Computed values

| formula | space group | system | functional | remark | ΔE_sub [eV] |
|---|---|---|---|---|---|
| Zr2TaC2N | I4/mmm | Ti substituting for Zr, 1 in 10 | AM05 | doubtful: it includes the strain energy of another functional's geometry | 0.14 |
| Ga2SeS | P3m1 | Se-site As (site 2 of 2), 1/8 substitution | SevenNet-0+D3(BJ) (machine-learned potential) | - | 1.21 |
| NaSn2As2 | R-3m | As-site Pb, 1/14 substitution | r2SCAN meta-GGA | doubtful: it includes the strain energy of another functional's geometry | 1.10 |
| YSc2N3 | P-3m1 | N-site O (next to 3 Sc and 3 Y), 1/12 substitution | MACE-MPA-0 (machine-learned potential) | - | -3.39 |
| 4H-ZnS | P63mc | Ga substituting for Zn (site 2 of 2), under +1.6% of biaxial strain in the (0001) plane, 1 in 16 | MACE-MPA-0 (machine-learned potential) | - | 0.47 |
| Hf2TiCN2 | P3m1 | C-site Cl, 1/4 substitution | DFT-LDA | doubtful: it includes the strain energy of another functional's geometry | 1.40 |
| InGa3TeSe3 | P3m1 | Se-site Sb (site 2 of 3), 1/12 substitution | vdW-DF-cx | doubtful: it includes the strain energy of another functional's geometry | 2.07 |
| Sr2TiRuO6 | P4/mmm | O-site H (next to 2 Ru), 1/24 substitution | MACE-MPA-0 (machine-learned potential) | - | 2.47 |
| MgCdSn2P4 | I-4 | Cd-site Sb, 1/4 substitution | DFT-LDA | doubtful: it includes the strain energy of another functional's geometry | 2.40 |
| WVS2Se2 | P3m1 | P substituting for S (next to 3 W), 1 in 8 | DFT (PBEsol) | doubtful: it includes the strain energy of another functional's geometry | 1.80 |
| AlBSb2 | R3m | Al-site Pb, 1/7 substitution | DFT (PBEsol) | - | 1.54 |
| PdTeSe | P3m1 | Se-site I, 1/9 substitution | r2SCAN meta-GGA | - | 0.38 |
| indium gallium zinc oxide | R3m | Zn-site Li, 1/4 substitution | DFT (PBEsol) | - | 0.89 |
| CaCu5 | P6/mmm | Ca-site Y, 1/6 substitution | PET-MAD-S 1.6 (machine-learned potential) | - | -0.43 |
| TiTa2NbC4 | R3m | Ti-site Mg, 1/4 substitution | DFT (PBE) | - | 3.01 |
| Ti8CN3 | Cmmm | N-site O (site 2 of 2), 1/6 substitution | MACE-MPA-0 (machine-learned potential) | - | -1.63 |
| Ir3Pt | Cmmm | Pt-site Zn, 1/8 substitution | vdW-DF-cx | doubtful: it includes the strain energy of another functional's geometry | -0.73 |
| Ge2STe | Cm | Ge-site C (site 4 of 4), 1/16 substitution | DFT (PBE) | doubtful: it includes the strain energy of another functional's geometry | 4.21 |
| HgMgSe2 | P6_3mc | Se-site Sb (next to 1 Hg and 3 Mg), 1/16 substitution | MACE-MPA-0 (machine-learned potential) | - | 2.20 |
| tungsten sulfide selenide | P3m1 | W-site Ta (next to 6 S), 1/12 substitution | PBE+D3(BJ) | - | -0.96 |
| nisbite (nickel diantimonide) | - | Sb-site Pb, 1/16 substitution | PET-OMAD-S (machine-learned potential) | - | 0.44 |
| Mg3Zn5O8 | Pm | Mg-site Y (site 2 of 3), 1/6 substitution | DFT-LDA | doubtful: it includes the strain energy of another functional's geometry | -1.08 |
| Ta2SSe3 | P3m1 | Se-site Br (site 3 of 3), 1/12 substitution | r2SCAN meta-GGA | doubtful: it includes the strain energy of another functional's geometry | -0.54 |
| Cu3Se2 | Cm | Li substituting for Cu (7-fold site), 1 in 18 | DFT (PBEsol) | - | -1.35 |
| ZrGeTe4 | Cmc2_1 | Te-site Bi (site 1 of 4), 1/24 substitution | PBE+D3(BJ) | doubtful | 0.67 |
| molybdenum monophosphide | P3m1 | P-site Te, 1/18 substitution | DFT-LDA | doubtful: it includes the strain energy of another functional's geometry | 3.49 |
| NaBiTe2 | R-3m | Bi-site Sn, 1/7 substitution | PBE+D3(BJ) | doubtful: it includes the strain energy of another functional's geometry | 0.30 |
| MgCuSn | F-43m | Cd substituting for Mg, 1 in 8 | r2SCAN meta-GGA | - | 0.64 |
| Zr2Ta5C7 | P-1 | Ta-site W (site 1 of 3), 1/10 substitution | DFT (PBE) | doubtful: it includes the strain energy of another functional's geometry | 1.75 |
| InAlN2 | P3m1 | Al-site Ga, 1/9 substitution | PET-OMat-S (machine-learned potential) | - | 1.69 |
| TaNb2CN2 | P3m1 | Nb-site Mo (next to 6 N), 1/8 substitution | DFT (PBEsol) | - | 0.91 |
| InBP2 | R3m | P-site Ge (4-fold site), 1/14 substitution | vdW-DF | doubtful: it includes the strain energy of another functional's geometry | 1.61 |